{"formula": "Nb5TcNi2B6", "sg": "Cm", "xc": "r2SCAN meta-GGA", "resistivity at 300 K of a square wire 8 nm wide in r2SCAN, with any correction for spin-orbit coupling [μΩ cm]": 92.4, "Drude lifetime of the electrons at 300 K in r2SCAN, with any correction for spin-orbit coupling [fs]": 13.2, "phonon-limited resistivity at 77 K by Ziman's formula in r2SCAN, with any correction for spin-orbit coupling [μΩ cm]": 6.66, "plasma energy in r2SCAN, with any correction for spin-orbit coupling [eV]": 2.29, "rise of the phonon-limited resistivity with temperature at 300 K [% per K]": 0.425, "ratio of the highest to the lowest resistivity by direction in r2SCAN, with any correction for spin-orbit coupling": 1.42}
{"formula": "Sc₂MgB₆", "sg": "No. 166", "xc": "r2SCAN meta-GGA", "resistivity at 300 K of a square wire 8 nm wide in r2SCAN, with any correction for spin-orbit coupling [μΩ cm]": 26.7, "Drude lifetime of the electrons at 300 K in r2SCAN, with any correction for spin-orbit coupling [fs]": 16.6, "phonon-limited resistivity at 77 K by Ziman's formula in r2SCAN, with any correction for spin-orbit coupling [μΩ cm]": 0.64, "plasma energy in r2SCAN, with any correction for spin-orbit coupling [eV]": 3.78, "rise of the phonon-limited resistivity with temperature at 300 K [% per K]": 0.547, "ratio of the highest to the lowest resistivity by direction in r2SCAN, with any correction for spin-orbit coupling": 2.17}
{"formula": "Sr₉O₇", "sg": "No. 164", "case": "spin-orbit: if heavy", "xc": "r2SCAN meta-GGA", "resistivity at 300 K of a square wire 8 nm wide in r2SCAN, with any correction for spin-orbit coupling [μΩ cm]": 75.4}
{"formula": "Sc₄AsSe₃", "sg": "No. 166", "case": "spin-orbit: if heavy", "xc": "r2SCAN meta-GGA", "resistivity at 300 K of a square wire 8 nm wide in r2SCAN, with any correction for spin-orbit coupling [μΩ cm]": 54.5}
{"formula": "CaGaC₃", "sg": "No. 166", "case": "spin-orbit: if heavy", "xc": "r2SCAN meta-GGA", "resistivity at 300 K of a square wire 8 nm wide in r2SCAN, with any correction for spin-orbit coupling [μΩ cm]": 21.6}
{"formula": "Sc₃CS₂", "sg": "No. 164", "case": "spin-orbit: if heavy", "xc": "r2SCAN meta-GGA", "resistivity at 300 K of a square wire 8 nm wide in r2SCAN, with any correction for spin-orbit coupling [μΩ cm]": 42.7}
{"formula": "TiNb₂AlB₈", "sg": "No. 191", "xc": "r2SCAN meta-GGA", "resistivity at 300 K of a square wire 8 nm wide in r2SCAN, with any correction for spin-orbit coupling [μΩ cm]": 25.9, "Drude lifetime of the electrons at 300 K in r2SCAN, with any correction for spin-orbit coupling [fs]": 15.2, "phonon-limited resistivity at 77 K by Ziman's formula in r2SCAN, with any correction for spin-orbit coupling [μΩ cm]": 0.70, "plasma energy in r2SCAN, with any correction for spin-orbit coupling [eV]": 5.18, "rise of the phonon-limited resistivity with temperature at 300 K in r2SCAN, with any correction for spin-orbit coupling [% per K]": 0.480, "ratio of the highest to the lowest resistivity by direction in r2SCAN, with any correction for spin-orbit coupling": 1.22}
{"formula": "Y₃Ge₂C₁₂", "sg": "No. 164", "case": "spin-orbit: if heavy", "xc": "r2SCAN meta-GGA", "resistivity at 300 K of a square wire 8 nm wide in r2SCAN, with any correction for spin-orbit coupling [μΩ cm]": 47.4}
{"formula": "PdCu6Zn", "sg": "Fm-3m", "case": "spin-orbit: if heavy", "xc": "r2SCAN meta-GGA", "resistivity at 300 K of a square wire 8 nm wide in r2SCAN, with any correction for spin-orbit coupling [μΩ cm]": 19.6}
{"formula": "CoBeAl3", "sg": "Cmcm", "case": "spin-orbit: if heavy", "xc": "r2SCAN meta-GGA", "resistivity at 300 K of a square wire 8 nm wide in r2SCAN, with any correction for spin-orbit coupling [μΩ cm]": 25.3}
{"formula": "Ba₅Pd₄Cu₄", "sg": "No. 166", "case": "spin-orbit: if heavy", "xc": "r2SCAN meta-GGA", "resistivity at 300 K of a square wire 8 nm wide in r2SCAN, with any correction for spin-orbit coupling [μΩ cm]": 26.3}
{"formula": "Sc3ZrN4", "sg": "Cmmm", "case": "spin-orbit: if heavy", "xc": "r2SCAN meta-GGA", "resistivity at 300 K of a square wire 8 nm wide in r2SCAN, with any correction for spin-orbit coupling [μΩ cm]": 25.9}
{"formula": "ScBeSi", "sg": "No. 194", "case": "spin-orbit: if heavy", "xc": "r2SCAN meta-GGA", "resistivity at 300 K of a square wire 8 nm wide in r2SCAN, with any correction for spin-orbit coupling [μΩ cm]": 25.6}
{"formula": "Zr₂ZnIn₃", "sg": "No. 65", "xc": "r2SCAN meta-GGA", "resistivity at 300 K of a square wire 8 nm wide in r2SCAN, with any correction for spin-orbit coupling [μΩ cm]": 29.8, "Drude lifetime of the electrons at 300 K in r2SCAN, with any correction for spin-orbit coupling [fs]": 14.2, "phonon-limited resistivity at 77 K by Ziman's formula [μΩ cm]": 3.13, "plasma energy in r2SCAN, with any correction for spin-orbit coupling [eV]": 4.26, "rise of the phonon-limited resistivity with temperature at 300 K in r2SCAN, with any correction for spin-orbit coupling [% per K]": 0.357, "ratio of the highest to the lowest resistivity by direction in r2SCAN, with any correction for spin-orbit coupling": 1.94}
{"formula": "YMg₅Pd", "sg": "No. 63", "case": "spin-orbit: if heavy", "xc": "r2SCAN meta-GGA", "resistivity at 300 K of a square wire 8 nm wide in r2SCAN, with any correction for spin-orbit coupling [μΩ cm]": 17.0}
{"formula": "YAlSi", "sg": "No. 63", "case": "spin-orbit: if heavy", "xc": "r2SCAN meta-GGA", "resistivity at 300 K of a square wire 8 nm wide in r2SCAN, with any correction for spin-orbit coupling [μΩ cm]": 25.4}